First-principles data

4H-SiC (space group P63mc), interstitial C, 4H polytype, charge -1, Cs symmetry, local vibrational mode: the highest of 4, mainly a stretch of C-C
functional: DFT (r2SCAN)
isotope shift of the harmonic wavenumber (¹³C in place of ¹²C at the defect's C): -21.6 cm-1
isotope shift of the harmonic wavenumber (¹³C in place of ¹²C at a C 1.43 Å from the defect's C): -27.7 cm-1

low quartz (silicon(IV) oxide), defect pair of a C-on-O substitution and a Ge-on-Si substitution, charge 0, C1 symmetry, local vibrational mode: the only one, an asymmetric Si-C-Ge stretch, in a phonon gap
functional: DFT (r2SCAN)
remark: its lab check passed, but had no case like this
isotope shift of the harmonic wavenumber (¹³C in place of ¹²C at the defect's C): -28.4 cm-1

diamond cubic elemental silicon, interstitial B atom, charge -1, C1 but nearly Cs symmetry, local vibrational mode: the 3rd highest of 3
functional: DFT (r2SCAN)
remark: less sure, as it changed much in a smaller cell
isotope shift of the harmonic wavenumber (¹⁰B in place of ¹¹B at the defect's B): 5.6 cm-1
isotope shift of the harmonic wavenumber (³⁰Si in place of ²⁸Si at a nearby Si): -4.5 cm-1

m-zirconium oxide, defect pair of a F-on-O substitution and an interstitial H atom, charge 0, at a 3-fold site of O, C1 symmetry, local vibrational mode: the highest of 3
functional: DFT (r2SCAN)
isotope shift of the harmonic wavenumber (D in place of the defect's H): -387.0 cm-1
harmonic H/D wavenumber ratio (D in place of the defect's H): 1.390

m-hafnium dioxide, defect pair of a N-on-O substitution and an interstitial H atom, charge +2, at a 3-fold site of O, C1 symmetry, local vibrational mode: the highest of 3, mainly a stretch of N-H
functional: DFT (r2SCAN)
isotope shift of the harmonic wavenumber (D in place of the defect's H): -916.3 cm-1
harmonic H/D wavenumber ratio (D in place of the defect's H): 1.369
isotope shift of the harmonic wavenumber (¹⁵N in place of ¹⁴N at the defect's N): -7.4 cm-1

rock-salt magnesium monoxide, defect pair of an interstitial H atom and an interstitial H atom, charge 0, C3v symmetry, local vibrational mode: the 2nd highest of 4, a hindered rotation of H2, far from harmonic, 2-fold degenerate
functional: DFT (r2SCAN)
remark: the structure may be metastable in r2SCAN; the structure changed as it relaxed
isotope shift of the harmonic wavenumber (D in place of H at both of the defect's H): -469.2 cm-1
harmonic H/D wavenumber ratio (D in place of H at both of the defect's H): 1.410

α-aluminium oxide, defect pair of a La-on-Al substitution and an interstitial H atom, charge +1, C1 symmetry, local vibrational mode: the highest of 2, mainly a stretch of O-H
functional: DFT (r2SCAN)
remark: rough, as the stretch pulls hard on its neighbours
isotope shift of the harmonic wavenumber (D in place of the defect's H): -919.5 cm-1
harmonic H/D wavenumber ratio (D in place of the defect's H): 1.376
isotope shift of the harmonic wavenumber (¹⁸O in place of ¹⁶O at an O 0.98 Å from the defect's H): -10.2 cm-1

HfZrO4 (space group Pc), Si on Hf's site, polar orthorhombic phase, Hf and Zr in alternate (001) planes, charge 0, C1 symmetry, local vibrational mode: the highest of 3
functional: DFT (r2SCAN)
remark: its lab check passed, but had no case like this; the structure may be metastable in r2SCAN
isotope shift of the harmonic wavenumber (³⁰Si in place of ²⁸Si at the defect's Si): -14.5 cm-1
isotope shift of the harmonic wavenumber (¹⁸O in place of ¹⁶O at an O 1.62 Å from the defect's Si): -17.5 cm-1

wurtzite gallium mononitride, defect pair of an As-on-N substitution and an interstitial H atom, charge -1, Cs symmetry, local vibrational mode: the 2nd highest of 3
functional: DFT (r2SCAN)
isotope shift of the harmonic wavenumber (D in place of the defect's H): -365.3 cm-1
harmonic H/D wavenumber ratio (D in place of the defect's H): 1.370

beta-Si3N4 (space group P63/m), C on Si's site next to C on Si's site, charge -2, Cs symmetry, local vibrational mode: the highest of 3 found about its light atoms, shared by the defect's C and C
functional: DFT (r2SCAN)
remark: further local modes may be missing
isotope shift of the harmonic wavenumber (¹³C in place of ¹²C at both of the defect's C): -29.4 cm-1

cubic Sc2O3 (space group Ia-3), N on O's site next to a vacancy of Sc, charge +2, C1 symmetry, local vibrational mode: the 3rd highest of 3
functional: DFT (r2SCAN)
remark: its lab check passed, but had no case like this
isotope shift of the harmonic wavenumber (¹⁵N in place of ¹⁴N at the defect's N): -4.9 cm-1

cubic gallium monophosphide, defect pair of a Zn-on-Ga substitution and an interstitial H atom, charge 0, C3v symmetry, local vibrational mode: the highest of 4, mainly a stretch of P-H
functional: DFT (r2SCAN)
isotope shift of the harmonic wavenumber (D in place of the defect's H): -693.8 cm-1
harmonic H/D wavenumber ratio (D in place of the defect's H): 1.396

diamond-cubic germanium (space group Fd-3m), defect pair of an interstitial O atom and an interstitial O atom, at the measured lattice, charge 0, Cs symmetry, local vibrational mode: the 2nd highest of 4, shared by the defect's O and O
functional: DFT (r2SCAN)
isotope shift of the harmonic wavenumber (¹⁸O in place of ¹⁶O at both of the defect's O): -39.4 cm-1

sinoite (disilicon dinitride oxide), B-on-Si substitution, charge -1, C1 symmetry, local vibrational mode: the 3rd highest of 3, in a phonon gap
functional: DFT (r2SCAN)
remark: its lab check passed, but had no case like this; may lie within the host's longitudinal optical band
isotope shift of the harmonic wavenumber (¹⁰B in place of ¹¹B at the defect's B): 17.0 cm-1